amorphous InGaZnO4, O atom (bonded to 2 In, 1 Ga and 1 Zn; 3.11 Å from the defect) at an O vacancy holding one H (charge +1; as H on metal; the missing O was bonded to 1 Ga and 3 Zn; nearest metals Zn at 1.8 Å, Zn at 1.9 Å, Zn at 2.6 Å, Ga at 3.0 Å and In at 3.4 Å); HSE06 on r2SCAN geometries (remark: such values missed their lab check; a learned potential made the glass); C_Q (e²qQ/h) of ¹⁷O: -3.13 MHz
native oxide of tungsten, modeled as amorphous WO3 with 4.1 OH per nm², reaction O-H* + Hf(NMe2)4 → O-Hf(NMe2)3* + HNMe2 (Hf(NMe2)4 = tetrakis(dimethylamido)hafnium) at a full inhibitor layer of trimethoxy(propyl)silane (bound by Si(nPr)(OMe)3 + H* → SiC5H13O2* + CH4O; 2.0 per nm²), less one molecule per cell,, A = 1.46 nm², P = 10 Pa; transition-state theory on rev-vdW-DF2//r2SCAN+rVV10 (remark: not checked against measurements; from a constrained structure, not a true saddle; one patch of a glass that a learned potential made; with estimated vibrations); kB T² d ln k/dT for the reaction from the adsorbed state at 250 °C: 0.59 eV; lg(k/s⁻¹) for the reaction starting from the adsorbed state, 250 °C: 4.3; log10 of the rate constant of the reverse reaction in s⁻¹ at 250 °C: 3.2; log10 of the reaction probability at 250 °C: -6.2
cubic Mo (Im-3m), freestanding 1.1 nm (100) film, slab of 7 atomic layers, ordered N adlayer (10.1 atoms/nm²) on the top surface, 300 K, transport along [001]; PBEsol on rescaled r2SCAN geometries (remark: not checked against measurements; for the clean film: functionals differ widely on its moments); ballistic conductance normalized to the clean-film value in the same crystallographic direction: 0.773
gaseous SbH3, name: antimony trihydride; binary-encounter-Bethe (BEB) theory on Hartree-Fock orbitals with an ωB97M-V threshold (remark: not checked against measurements); rate coefficient for ionization by electron impact (Maxwell–Boltzmann distribution, k_BT_e = 2 eV): 2.7e-16 m³/s; rate coefficient for ionization by electron impact (Maxwell–Boltzmann distribution, k_BT_e = 3 eV): 2e-15 m³/s; rate coefficient for ionization by electron impact (Maxwell–Boltzmann distribution, k_BT_e = 5 eV): 1.2e-14 m³/s; rate coefficient for ionization by electron impact (Maxwell–Boltzmann distribution, k_BT_e = 10 eV): 5.3e-14 m³/s
wurtzite ZnO with Mg on 16.7% of the cation sites, (0001) film at +1% biaxial strain, one quasi-random Zn40Mg8O48 cell; PBEsol (remark: not checked against measurements); c-axis longitudinal acoustic velocity with piezoelectric stiffening: 6.31 km s⁻¹
HfO2 (amorphous, 6.7 surface OH per nm²), intact adsorbed TaCl5, adsorption density 0.84 nm⁻²; r2SCAN on r2SCAN+rVV10 geometries (remark: one small patch, and a learned potential made the glass; a bond of the surface opens); vacuum-level shift upon adsorption (vs. the adsorbate-free surface): 1.67 eV
pyridine adsorbed on α-cristobalite SiO2(101) with 2.4 OSiMe3 and 2.4 OH per nm², 0.61 intact molecules per nm²; RPA+rSE@PBEsol//r2SCAN+rVV10 (remark: not checked against measurements; one of several forms of this termination); adsorption energy, negative when adsorption is favourable: -0.74 eV
wurtzite-structure GaN with 50% of its cation sites occupied by Gd, zero pressure, one Ga24Gd24N48 SQS, single-domain state; r2SCAN+rVV10 (remark: this method missed its lab check); clamped-film piezoelectric coefficient d33,f along c: 12.87 pm/V
Si–N bond-breaking reaction between HF and Si(OH)2-NH in the Si3N4 model ring Si(OH)2NH(SiH2NH) under aqueous conditions, with 3 extra water molecules treated explicitly, 1 mol L⁻¹ etchant, direct pathway involving no adduct; r2SCAN-D4/SMD//B3LYP-D4 (remark: this method missed its lab check; the change with temperature is unreliable; ωB97M-V's Si-N barriers are far below those from measured etch rates); lg(k/s⁻¹) per bond from Eyring theory at 80 °C and c(etchant) = 1 mol/L: 4.7
wurtzite-structure Al0.75Sc0.25N with 8.33% of its cation sites occupied by B, (0001) epitaxial film, +2% biaxial strain, alloy modeled by one Al32Sc12B4N48 SQS; r2SCAN (remark: the same calculation in r2SCAN+rVV10 missed its lab check); high-frequency dielectric constant perpendicular to the c axis: 4.90; optical dielectric constant along the c-axis: 5.10
L12 LaTl3, relaxed using the r2SCAN functional; PBEsol; ρλ at constant λ: 13.2 ×10⁻¹⁶ Ω m²
HfCd (P4/nmm), r2SCAN structure; PBEsol; areal ballistic conductance for transport normal to the (001) plane: 0.410 ×10¹⁵ S/m²; areal ballistic conductance for transport normal to the (100) plane: 0.522 ×10¹⁵ S/m²; areal ballistic conductance for transport normal to the (110) plane: 0.564 ×10¹⁵ S/m²; areal ballistic conductance for transport normal to the (101) plane: 0.520 ×10¹⁵ S/m²; areal ballistic conductance for transport normal to the (111) plane: 0.568 ×10¹⁵ S/m²
tantalum incorporated at one Si lattice site 3.1 Å beneath the Si-terminated (111) surface of TiSi2 (C54), axis convention a < b < c; RPBE on rescaled rev-vdW-DF2 geometries (remark: the same calculation in rev-vdW-DF2 missed its lab check on pure metals; the clean surface is partly reconstructed); E_sub (Ta replacing Si, solid Ta and Si as references): 0.94 eV; seg. energy (ref. like site at depth 4.4 Å, negative favors this site): -0.55 eV
Cu9S5 (R-3m), r2SCAN structure; r2SCAN + Boltzmann transport with a constant mean free path (remark: not checked against measurements); orbital contribution to the transverse MR ratio (3-axis avg., B·λ = 100 T·nm): 3.5 %; orbital contribution to the transverse MR ratio (3-axis avg., B·λ = 1000 T·nm): 78 %; ordinary (orbital) longitudinal magnetoresistance averaged over three axes at a field–mean-free-path product of 100 T nm: 2.6 %; ordinary (orbital) longitudinal magnetoresistance averaged over three axes at a field–mean-free-path product of 1000 T nm: 41 %
Ti(NMe2)4 adsorbed on bare W(110), coverage 0.88 per nm², reacted: split into TiC8H23N4 (on W) and H (on W), 2 C-H bonds opened and 1 Ti-H bond formed; r2SCAN+rVV10 (remark: this method missed its lab check; other products may be lower); reactive adsorption energy from the gas (negative if exothermic): -4.99 eV
amorphous In-Zn oxide (In:Zn = 1:3), O atom (bonded to 1 In and 3 Zn; to 1 In and 4 Zn without the defect; 2.80 Å from the defect) at an O vacancy holding one H (charge +1; as H on metal; the missing O was bonded to 2 In and 2 Zn; nearest metals Zn at 1.8 Å, In at 2.2 Å, In at 2.4 Å, Zn at 2.6 Å and Zn at 3.0 Å); r2SCAN (remark: not checked against measurements; a learned potential made the glass; without the cell's charged background, about 0.2 eV higher per unit of positive charge; with the core hole its sign may differ); O 1s binding energy shift in the initial-state approximation, relative to the O mean in the pristine film: -0.01 eV; initial-state ΔBE(O 1s) vs. the same atom without the defect: 0.12 eV
solid Sn(C17H31N2)Cl (C17H31N2 has SMILES CCCCC(=NC1CCCCC1)[N-]C1CCCCC1), molecular crystal, space group Cmc21, 2 formula units per primitive cell; PBE0-D4//rev-vdW-DF2 (remark: the same calculation in rev-vdW-DF2 missed its lab check on differences between like compounds); static sublimation energy without vibrational contributions: 125.3 kJ mol⁻¹; sublimation enthalpy at 298 K from the static energy with a −2RT correction: 120.4 kJ mol⁻¹; D4 dispersion contribution to the static sublimation energy: 138.0 kJ mol⁻¹
gaseous GeClBr2⁺, singlet, cation of: dibromochlorogermyl radical; ωB97X-D3(BJ); harmonic vibrational wavenumber (mode 1 of 6, in increasing order): 99 cm^-1; harmonic vibrational wavenumber (mode 2 of 6, in increasing order): 127 cm^-1; harmonic vibrational wavenumber (mode 3 of 6, in increasing order): 133 cm^-1; harmonic vibrational wavenumber (mode 4 of 6, in increasing order): 306 cm^-1; harmonic vibrational wavenumber (mode 5 of 6, in increasing order): 430 cm^-1; harmonic vibrational wavenumber (mode 6 of 6, in increasing order): 533 cm^-1
Ta (Im-3m), free-standing 1.17 nm thick (110) film, 5 atomic layers, with 6.5 N atoms/nm² adsorbed in an ordered layer on the top face, 300 K, current along [001]; PBEsol + non-self-consistent spin-orbit coupling on rescaled r2SCAN geometries (remark: not checked against measurements); width-normalised Sharvin conductance GSh/W: 21.2 G₀/nm; Sharvin conductance per unit area: 1.42 ×10¹⁵ S/m²; ballistic conductance per unit area relative to bulk: 0.761; bulk-normalized conductivity (CRTA, same τ as bulk): 0.577; ballistic conductance normalized to the clean-film value in the same crystallographic direction: 0.841
gas-phase dissociative ionization e⁻ + InH(NEtMe) → InH⁺ + NEtMe + 2 e⁻; B2GP-PLYP-D3(BJ)//ωB97X-D3(BJ) (remark: not checked against measurements); reaction threshold energy from thermochemistry at 0 K: 9.06 eV
SiO2 on Si(110), Si atom (bonded to 1 H at 1.70 Å and 4 Si at 2.33 to 2.54 Å; bonded to the added H; 6.8 Å into the Si from the interface) at interstitial H (charge -1; 8.2 Å into the Si from the interface) in a stack; r2SCAN ΔSCF on HSE06 geometries (remark: atoms' shifts narrowly missed their lab check; one small model of the interface; the frozen core made Si's shifts 12% too large in test molecules); change in the same atom's Si 2p binding energy on introducing the defect: -0.48 eV
CaMgSi2O6 (amorphous), reaction Mg-O + H2O → Mg-OH + H-O of one molecule with one Mg-O bond, at one 2.02 Å bond picked for a low transition state and for a low product, with the attacked Mg bonded to 5 O, and the leaving O to 1 Si, 1 Mg and 1 Ca at angles of 88° and 118° to the bond, at the transition state; r2SCAN+rVV10 (remark: a learned potential made the glass; other bonds change too; the attacked bond doesn't fully break); imaginary-mode wavenumber with the rest of the host held rigid: 186 cm^-1; interatomic distance from the attacked Mg center to the leaving-group O: 2.28 Å; distance of the molecule's oxygen atom from the attacked magnesium atom: 2.33 Å; internuclear distance r from the transferred H to the O of the attacking molecule: 1.35 Å; O···H distance (leaving atom to transferred atom): 1.12 Å
beta-Si3N4 (P63/m), C(i), charge 0, spin 1, about Cs symmetry, nucleus: Si with 3 N at 1.72 to 1.73 Å and 1 C at 1.86 Å, 2.55 Å from the atom with the most spin, mean of 2 alike; r2SCAN on HSE06 geometries; net spin within the atom's Voronoi cell: 0.060 electrons
bare (010) surface of NiSi (space group Pnma, b < a and b < c), C atom (bonded to 3 H and C; one of 4 alike) of intact adsorbed SiH3(NiPr2), adsorption density 0.89 nm⁻²; RPBE ΔSCF on r2SCAN+rVV10 geometries (remark: its lab check passed, but had no case like this; the thin slab distorts; the surface is metastable, as it has a lower form); binding energy of the C 1s photoemission line (zero at the Fermi level, calibrated using one measured line): 284.67 eV